DFT results

* CaB2C2 (space group I4/mcm): DFT (r2SCAN) static dielectric constant 18.8